{"formula": "m-hafnium oxide", "case": "complex formed by a strontium atom occupying a hafnium lattice site and a carbon atom occupying an oxygen lattice site, in its lowest form at each charge", "xc": "hybrid DFT (HSE06)", "remark": "the pair may not be bound; the supercell may bias an open shell's anisotropy; not checked against measurements", "ΔE^f (q = -3, EF = Ev, hydrostatic, ΔV/V0 = -1.5%) [meV]": 439, "ΔE^f (q = -3, EF = Ev, hydrostatic, ΔV/V0 = +1.5%) [meV]": -417, "formation enthalpy change of the defect in charge state -3 with -2% equibiaxial strain in the (001) plane, Fermi energy at the valence-band edge [meV]": 980, "formation enthalpy change of the defect in charge state -3 with +2% equibiaxial strain in the (001) plane, Fermi energy at the valence-band edge [meV]": -897, "change in defect formation energy at -1% strain under uniaxial stress along [100], charge state -3, Fermi level at the VBM [meV]": 227, "change in defect formation energy at +1% strain under uniaxial stress along [100], charge state -3, Fermi level at the VBM [meV]": -232}
{"formula": "gallium nitride", "case": "complex formed by interstitial gallium and a phosphorus atom occupying a nitrogen lattice site, in its lowest form at each charge", "xc": "hybrid DFT (HSE06)", "remark": "not checked against measurements", "ΔE^f (q = +3, EF = Ev, hydrostatic, ΔV/V0 = -1.5%) [meV]": 536, "ΔE^f (q = +3, EF = Ev, hydrostatic, ΔV/V0 = +1.5%) [meV]": -524, "formation enthalpy change of the defect in charge state +3 with -2% equibiaxial strain in the (001) plane, Fermi energy at the valence-band edge [meV]": 1281, "formation enthalpy change of the defect in charge state +3 with +2% equibiaxial strain in the (001) plane, Fermi energy at the valence-band edge [meV]": -800, "formation energy at -1% strain under [100] uniaxial stress relative to the unstrained crystal, charge state +3, energetically most favourable orientation, Fermi level at the valence band maximum [meV]": 316, "formation energy at +1% strain under [100] uniaxial stress relative to the unstrained crystal, charge state +3, energetically most favourable orientation, Fermi level at the valence band maximum [meV]": -114}
{"formula": "alpha-Al2O3", "sg": "R-3c", "case": "Ge on Al's site next to Hf on Al's site, in its lowest form at each charge", "xc": "hybrid DFT (HSE06)", "remark": "not checked against measurements", "formation energy relative to the unstrained crystal at -1.5% hydrostatic volume strain, defect charge 0 [meV]": 484, "formation energy relative to the unstrained crystal at +1.5% hydrostatic volume strain, defect charge 0 [meV]": -471, "ΔE_form (-2% biaxial strain, (001) plane, q = 0) [meV]": 1128, "ΔE_form (+2% biaxial strain, (001) plane, q = 0) [meV]": -1076, "ΔEf (q = 0) at -1% strain under uniaxial stress along [100] [meV]": 194, "ΔEf (q = 0) at +1% strain under uniaxial stress along [100] [meV]": -192}
{"formula": "α-quartz SiO2", "sg": "P3221", "case": "Mg on Si's site next to interstitial Cu, in its lowest form at each charge", "xc": "hybrid DFT (HSE06)", "remark": "not checked against measurements", "ΔE^f (q = -1, EF = Ev, hydrostatic, ΔV/V0 = -1.5%) [meV]": 93, "ΔE^f (q = -1, EF = Ev, hydrostatic, ΔV/V0 = +1.5%) [meV]": -90, "formation enthalpy change of the defect in charge state -1 with -2% equibiaxial strain in the (001) plane, Fermi energy at the valence-band edge [meV]": 287, "formation enthalpy change of the defect in charge state -1 with +2% equibiaxial strain in the (001) plane, Fermi energy at the valence-band edge [meV]": -282, "formation energy at -1% strain under [100] uniaxial stress relative to the unstrained crystal, charge state -1, energetically most favourable orientation, Fermi level at the valence band maximum [meV]": 17, "formation energy at +1% strain under [100] uniaxial stress relative to the unstrained crystal, charge state -1, energetically most favourable orientation, Fermi level at the valence band maximum [meV]": -112}
{"formula": "silicon", "case": "complex formed by a substitutional sulfur impurity and a substitutional arsenic impurity, in its lowest form at each charge", "xc": "hybrid DFT (HSE06)", "ΔE^f (q = +1, EF = Ev, hydrostatic, ΔV/V0 = -1.5%) [meV]": 31, "ΔE^f (q = +1, EF = Ev, hydrostatic, ΔV/V0 = +1.5%) [meV]": -34, "strain-induced change in formation energy of the defect in charge state +1 with the Fermi level at the valence band maximum, most favourable orientation, (001) biaxial strain of -2% [meV]": 117, "strain-induced change in formation energy of the defect in charge state +1 with the Fermi level at the valence band maximum, most favourable orientation, (001) biaxial strain of +2% [meV]": 85, "formation energy at -1% strain under [110] uniaxial stress relative to the unstrained crystal, charge state +1, energetically most favourable orientation, Fermi level at the valence band maximum [meV]": 25, "formation energy at +1% strain under [110] uniaxial stress relative to the unstrained crystal, charge state +1, energetically most favourable orientation, Fermi level at the valence band maximum [meV]": -38}
{"formula": "wurtzite ZnO", "sg": "P63mc", "case": "Ga on Zn's site next to N on O's site, in its lowest form at each charge", "xc": "hybrid DFT (HSE06)", "remark": "not checked against measurements", "ΔE^f (q = +1, EF = Ev, hydrostatic, ΔV/V0 = -1.5%) [meV]": 28, "ΔE^f (q = +1, EF = Ev, hydrostatic, ΔV/V0 = +1.5%) [meV]": -30, "formation enthalpy change of the defect in charge state +1 with -2% equibiaxial strain in the (001) plane, Fermi energy at the valence-band edge [meV]": 151, "formation enthalpy change of the defect in charge state +1 with +2% equibiaxial strain in the (001) plane, Fermi energy at the valence-band edge [meV]": -140, "formation energy at -1% strain under [100] uniaxial stress relative to the unstrained crystal, charge state +1, energetically most favourable orientation, Fermi level at the valence band maximum [meV]": 37, "formation energy at +1% strain under [100] uniaxial stress relative to the unstrained crystal, charge state +1, energetically most favourable orientation, Fermi level at the valence band maximum [meV]": -5}
{"formula": "germanium", "case": "complex formed by a substitutional nitrogen impurity and a substitutional gallium impurity, in its lowest form at each charge", "xc": "hybrid DFT (HSE06)", "ΔE^f (q = -2, EF = Ev, hydrostatic, ΔV/V0 = -1.5%) [meV]": -127, "ΔE^f (q = -2, EF = Ev, hydrostatic, ΔV/V0 = +1.5%) [meV]": 114, "strain-induced change in formation energy of the defect in charge state -2 with the Fermi level at the valence band maximum, most favourable orientation, (001) biaxial strain of -2% [meV]": -527, "strain-induced change in formation energy of the defect in charge state -2 with the Fermi level at the valence band maximum, most favourable orientation, (001) biaxial strain of +2% [meV]": -219, "formation energy at -1% strain under [110] uniaxial stress relative to the unstrained crystal, charge state -2, energetically most favourable orientation, Fermi level at the valence band maximum [meV]": -263, "formation energy at +1% strain under [110] uniaxial stress relative to the unstrained crystal, charge state -2, energetically most favourable orientation, Fermi level at the valence band maximum [meV]": -117}
{"formula": "HfSiO4", "sg": "I41/amd", "case": "Si on Hf's site next to Si on Hf's site, in its lowest form at each charge", "xc": "hybrid DFT (HSE06)", "remark": "the supercell may bias an open shell's anisotropy; not checked against measurements", "ΔE^f (q = +1, EF = Ev, hydrostatic, ΔV/V0 = -1.5%) [meV]": 206, "ΔE^f (q = +1, EF = Ev, hydrostatic, ΔV/V0 = +1.5%) [meV]": -250, "formation enthalpy change of the defect in charge state +1 with -2% equibiaxial strain in the (001) plane, Fermi energy at the valence-band edge [meV]": 48, "formation enthalpy change of the defect in charge state +1 with +2% equibiaxial strain in the (001) plane, Fermi energy at the valence-band edge [meV]": -370, "formation energy at -1% strain under [100] uniaxial stress relative to the unstrained crystal, charge state +1, energetically most favourable orientation, Fermi level at the valence band maximum [meV]": 25, "formation energy at +1% strain under [100] uniaxial stress relative to the unstrained crystal, charge state +1, energetically most favourable orientation, Fermi level at the valence band maximum [meV]": -83}